{"formula": "magnesium nitride", "sg": "No. 160", "case": "(0001) face", "xc": "r2SCAN", "remark": "may be polar", "γ_surf [J/m²]": 1.46}
{"formula": "AlGaMg₂O₅", "sg": "No. 46", "case": "(010) face", "xc": "r2SCAN", "γ_surf [J/m²]": 1.35}
{"formula": "Sc₃NaS₄", "sg": "No. 166", "case": "(0001) face", "xc": "r2SCAN+rVV10", "γ_surf [J/m²]": 0.80}
{"formula": "GaBeBO₄", "sg": "No. 24", "case": "(101) face", "xc": "r2SCAN", "remark": "may be polar", "γ_surf [J/m²]": 2.34}